Computed values

beta-Si3N4 (P63/m), Ge on N's site, on the N site with 3 Si neighbours at a mean 1.73 Å, net spin 1 μB at charge +2 and 0 μB at charge +1 | DFT-HSE06 (remark: one charge is never the lowest (negative U); such values missed their lab check) | E$_{rel}$ (q = +2, from the q = +1 geometry) 0.73 eV | Huang–Rhys factor in charge state +2, starting from the geometry of charge state +1 12 | effective phonon energy ħΩ in charge state +2, along the +2/+1 configuration coordinate 52 meV | E$_{rel}$ (q = +1, from the q = +2 geometry) 0.89 eV | Huang–Rhys factor in charge state +1, starting from the geometry of charge state +2 13 | effective phonon energy ħΩ in charge state +1, along the +2/+1 configuration coordinate 61 meV
α-quartz silica, (Sn$_{\mathrm{Si}}$–Mg$_{\mathrm{Si}}$) defect complex, net spin moment: 0 μB for charge 0, 1 μB for charge -1 | DFT-r2SCAN (remark: it has rearranged away from the named sites; a lower electronic state was found; such values missed their lab check) | E$_{rel}$ (q = 0, from the q = -1 geometry) 2.18 eV | E$_{rel}$ (q = -1, from the q = 0 geometry) 3.71 eV